First-principles data

## GaN, doped with 10^16 cm⁻³ Mg, grown at 1400 °C with anion share 1
VASP (PBEsol with hybrid band edges) results
acceptor level above the valence band maximum: 0.529 eV